Simulation summary

With HSE06, we obtain for a neutral N vacancy (next to 2 Hf and 4 Zr) in Hf2Zr2N3 (P-1) (28-atom cell, from the pure elements) (remark: doubtful: it includes the strain energy of another functional's geometry) a formation enthalpy of 3.61 eV.